Simulation summary

- OH-terminated amorphous SiO2 (4.1 OH nm⁻²), band of the Si-O stretch of OH bonded to Si (the lower in wavenumber of 2 such; one mode per cell) at the reacting site before the step O-H* + O-Hf(C5H5)(NMe2)2* → (O)2Hf(C5H5)(NMe2)* + HNMe2 (earlier: HfCp(NMe2)3 binds at O-H and loses NMe2 as HNMe2), 1.5 nm² supercell: rev-vdW-DF2 (remark: one small patch, and a learned potential made the glass) average length of the bonds undergoing the stretching vibration 1.647 angstrom